Computed values

| formula | symmetry | method | K0 [GPa] |
|---|---|---|---|
| Ca5Mg3Si4 | P-43m | PET-OMAD-S (machine-learned potential) | 41 |